crystal; symmetry; functional; result
Ba1 Ge1 Mg2 Pt1; I4mm; r2SCAN meta-GGA; "average atomic basin volume of barium from Bader analysis 26.7 Å3; average atomic basin volume of magnesium from Bader analysis 7.4 Å3; average atomic basin volume of platinum from Bader analysis 40.0 Å3; average atomic basin volume of germanium from Bader analysis 37.1 Å3"
Ag4 Eu1 Sb2; R-3m; r2SCAN meta-GGA; average interband ε₂ between 800 and 2500 nm 9.5
Ag1 Cl2 F2 K2; Cmce; r2SCAN meta-GGA; "m*_h,b 1.3 m0; effective mass of holes in the c direction 1.4 m0"
Al1 Ca1 Np1 O6; P-31c; r2SCAN meta-GGA; "conduction-band effective mass parallel to the ab plane 24 m0; m_e*[001] 45 m0"